Calculated properties

## underdense amorphous InGaZnO4 of density 5.53 g/cm³, In atom (bonded to 5 O; 3.34 Å from the defect) at interstitial H (charge -1; as H on metal; nearest metals In at 1.9 Å, In at 2.3 Å, Ga at 3.2 Å, In at 3.2 Å and In at 3.3 Å)
HSE06 on r²SCAN geometries results
remark: such values missed their lab check, which had only other elements; a learned potential made the glass; usually not the lowest form at this charge
¹¹⁵In quadrupolar coupling constant C_Q: 285 MHz